Computed values

Within B3LYP-D4/C-PCM with 12 explicit outer waters, [GaCl3(H2O)] in aqueous solution (tetrahedral, S = 0) is found to have a mean bond length from Ga to Cl of 2.209 Å, a mean bond length from Ga to water of 1.887 Å, a number of hydrogen bonds donated to the outer waters of 2 and a number of hydrogen bonds accepted from the outer waters of 3.